Simulation summary

tetragonal Al4ZnNi (I41/amd, No. 141), wavelength: 633, thickness: 10 by r2SCAN -> least plasma energy over polarisations 6.91 eV, ratio of the second-greatest to the greatest of the three principal plasma energies 0.95, reflectance at 633 nm 29 %, plasmonic quality −ε1/ε2 at 633 nm 0.00, lightness L* 70, redness a* -3
rhombohedral Al12Sr7RaO24Se2 (R3m, No. 160), (11-20) surface by r2SCAN -> ionization potential 3.2 eV
Mg2InSbN4 (Pmn21), O on N's site by a hydrogen-like model (on r²SCAN's band mass) (remark: a hydrogen-like estimate) -> defect's donor level, below the conduction-band bottom 0.03 eV, defect's deepest level, from the nearer band edge 0.03 eV
PdAg2S (Cmcm), neutral Ag vacancy by r2SCAN -> change of the net moment by a vacancy 0.00 μB
orthorhombic AlCo2Tb2 (Immm, No. 71), (001) surface by r2SCAN -> surface energy 1.1 J/m²
monoclinic IrPr2Si2 (C2/m, No. 12) by r2SCAN -> formation energy -0.9 eV per atom
rhombohedral BiErO3 (R3c, No. 161) by HSE06 -> density 8.83 g/cm³, energy above competing phases 45 meV/atom
tetragonal AlTcZr2 (P4/mmm, No. 123), (103) surface by r2SCAN -> work function 3.9 eV
trigonal ScSr2KSi2O8 (P-3m1, No. 164) by r2SCAN -> net magnetic moment 0.0 μB per atom
trigonal Ta2Ni2Mg2O9 (P-3c1, No. 165), neutral O vacancy by r²SCAN+U -> change of the net moment by a vacancy 0.00 μB
orthorhombic Zn2CaO3 (Immm, No. 71) by HSE06 -> calculated band gap 3.0 eV
rhombohedral CuSb3 (R-3m, No. 166) by r²SCAN+rVV10 -> formation energy 0.1 eV per atom
monoclinic K3LaP2O8 (P21/m, No. 11) by r²SCAN+rVV10 -> density 3.70 g/cm³, energy above competing phases -47 meV/atom, cohesive energy 5.51 eV/atom
cubic GaAs, (110) surface by RPBE (remark: on (110), next to As and Ga) -> barrier to splitting gaseous H2 in RPBE 1.11 eV, transition-state energy for splitting H2 in RPBE 1.11 eV, energy of H2's fragments side by side in RPBE 0.17 eV
orthorhombic Mo2V2O11 (Pnma, No. 62) by r²SCAN+U -> bulk modulus 41 GPa
tetragonal CuAg2PS4 (I-4, No. 82), (001) surface, different surface termination by r2SCAN (remark: may be polar) -> surface energy 1.0 J/m²
monoclinic ZrNa2O3 (C2/c, No. 15) by HSE06 -> calculated band gap 5.4 eV
trigonal HfSc2N3 (P-3m1, No. 164), rich: N by PBEsol -> surface energy of the lowest termination of the easiest face at the N-rich limit 1.52 J/m², work function of the lowest termination of the easiest face at the N-rich limit 2.33 eV
tetragonal SnHgTl2Te4 (I-42m, No. 121) by HSE06 -> formation energy -0.3 eV per atom
Ruddlesden-Popper Ti3Ca4O10 by r²SCAN+U -> density 3.87 g/cm³, energy above competing phases 6 meV/atom
orthorhombic BiLiO3 (Pccn, No. 56) by HSE06 -> calculated band gap 1.6 eV [measured: optical gap = 1.8 eV (diffuse reflectance)]
orthorhombic Ag7Ca2 (Cmcm, No. 63) by r2SCAN -> shear modulus 26 GPa, Young's modulus 70 GPa
cubic PdCrTi2 (Fm-3m, No. 225), (110) surface, slab: large by r2SCAN -> adsorption energy of F by r2SCAN -2.603 eV
tetragonal PrLi2Ge2 (I4/mmm, No. 139) by r2SCAN -> bulk modulus 52 GPa